Calculated properties

According to GGA-PBE, Lu5Cr2In4 [Pbam] has an average volume per atom of 23.6 Å³ per atom.